DFT results

With r²SCAN+rVV10, we obtain for the etch step (*N)2(*NH)SiH + HCl(g) → (*N)(*NH)SiHCl + *NH (HCl breaking the Si-N back bond (to *N)) on Si-H/NH-terminated β-Si3N4(0001) at 6.0 and 6.0 nm⁻² respectively (1.50 nm² surface cell) a position of the slab's highest filled level prior to reaction, with the vacuum level set to zero of -5.15 eV, a vacuum-referenced lowest unoccupied eigenvalue of the slab prior to the step of -0.63 eV and a Δμ_z per cell (TS − initial surface, z pointing out of the surface) of -0.21 e Å. Calculations on the reaction O-H* + O-Ta(NMe2)4* → (O)2Ta(NMe2)3* + HNMe2 (later ligand exchange; following O-H* + Ta(NMe2)5 → O-Ta(NMe2)4* + HNMe2; the grafted Ta is bonded to two O and one OH of the surface) on hydroxylated monoclinic HfO2(001), with 7.6 bridging OH per nm² (1.06 nm² cell) with r²SCAN+rVV10 yield an ε_HOMO of the starting slab relative to the vacuum level of -4.79 eV, a lowest unoccupied eigenvalue of the slab prior to the step (E_vac = 0) of -1.82 eV and a change in the supercell dipole moment along the outward surface normal from the pre-reaction surface to the TS of 0.01 e Å. Calculations on the reaction O-SiCl3* + H2O2 → O-SiCl2(OOH)* + HCl (co-reactant's ligand exchange; following O-H* + SiCl4 → O-SiCl3* + HCl; the grafted Si is bonded to one O of the surface) on (101)-oriented alpha-cristobalite SiO2 with a silanol number of 4.9 OH/nm2 (all single silanols) (1.63 nm² supercell) with r²SCAN+rVV10 yield a vacuum-referenced highest occupied level of the reacted slab once any volatile product has desorbed of -8.01 eV, a vacuum-aligned lowest empty level of the slab after reaction and purge of any gaseous product of -2.29 eV and a change in slab dipole per cell along the outward normal from before to after the step, once any volatile product has left of 0.10 e Å. Calculations on the reaction C3H7* → H* + C3H6(g) (β-hydride elimination; the group's β H atom goes to the Si atom that bore the alkyl) at the two atoms of one dimer (Si-C3H7 and Si-H) on otherwise passivated Si(001)-(2×1):H surface (2.36 nm² supercell) with r²SCAN+rVV10 (remark: its k-points omit Γ, so the gap may be too wide) yield an ε_HOMO of the starting slab relative to the vacuum level of -5.27 eV, a lowest unoccupied eigenvalue of the slab prior to the step (E_vac = 0) of -3.30 eV and a vacuum-referenced highest occupied level of the reacted slab once any volatile product has desorbed of -5.38 eV. With r²SCAN+rVV10, we obtain for the etch step Cl2(g) → Cl (on a further Ge) + Cl (on the site's own Ge), with the surface's Ge-Ge and Ge-Ge parted, and Ge-H formed (the first reaction of Cl2 near the Ge-Ge chain bond of (*Ge)(*GeH)2GeH) on Ge(110) surface with each topmost Ge atom bonded to one H atom (1.36 nm² surface cell) (remark: its k-points omit Γ, so the gap may be too wide) a position of the slab's highest filled level prior to reaction, with the vacuum level set to zero of -4.97 eV and a vacuum-referenced lowest unoccupied eigenvalue of the slab prior to the step of -2.84 eV. With r²SCAN+rVV10, we obtain for a neutral Sb atom on N's site in H-covered AlN(0001)-2×2 with N adatoms (1.00 nm² supercell) (remark: includes a rearrangement of the surface; its k-points omit Γ, so the gap may be too wide) a highest occupied level of the slab (with Sb in the fourth atomic layer, relative to vacuum) of -4.75 eV, a lowest unoccupied level of the slab (with Sb in the fourth atomic layer, relative to vacuum) of -2.04 eV, a highest occupied level of the slab (with Sb in the sixth atomic layer, relative to vacuum) of -5.00 eV and a lowest unoccupied level of the slab (with Sb in the sixth atomic layer, relative to vacuum) of -1.98 eV. Calculations on the reaction O-H* + SiMe3(NHSiMe3) → O-SiMe3* + SiMe3(NH2) (first ligand exchange) on non-crystalline InGaZnO4 bearing 6.9 surface OH groups per nm² (1.16 nm² supercell) with r²SCAN+rVV10 (remark: one patch of a glass that a learned potential made) yield an ε_HOMO of the starting slab relative to the vacuum level of -5.87 eV, a lowest unoccupied eigenvalue of the slab prior to the step (E_vac = 0) of -4.00 eV and a change in the supercell dipole moment along the outward surface normal from the pre-reaction surface to the TS of 0.34 e Å. Calculations on the reaction O-H* + GeH4 → O-GeH3* + H2 (first ligand exchange) on hydroxylated α-Al2O3(0001) surface bearing 15.3 bridging OH per nm² (1.37 nm² supercell) with r²SCAN+rVV10 yield an ε_HOMO of the starting slab relative to the vacuum level of -5.56 eV, a lowest unoccupied eigenvalue of the slab prior to the step (E_vac = 0) of -0.60 eV and a change in the supercell dipole moment along the outward surface normal from the pre-reaction surface to the TS of -0.58 e Å. With r²SCAN+rVV10, we obtain for the reaction GeH4(g) → GeH3* + H* (dissociative adsorption; GeH3 goes to the Al atom and H to the As atom) at two bonded surface atoms (bare Al and bare As) on clean AlAs(110) (1.36 nm² cell) (remark: its k-points omit Γ, so the gap may be too wide) an ε_HOMO of the starting slab relative to the vacuum level of -5.81 eV and a lowest unoccupied eigenvalue of the slab prior to the step (E_vac = 0) of -3.96 eV. Calculations on the reaction AsH2* + H* → AsH* + H2(g) (elimination from an adsorbed fragment; the group's H leaves with the other site's H) at two bonded surface atoms (Ge-AsH2 and Ge-H) on Si(110) slab with the remaining surface sites capped by H atoms (1.25 nm² supercell) with r²SCAN+rVV10 (remark: its k-points omit Γ, so the gap may be too wide) yield an ε_HOMO of the starting slab relative to the vacuum level of -5.29 eV and a lowest unoccupied eigenvalue of the slab prior to the step (E_vac = 0) of -3.25 eV.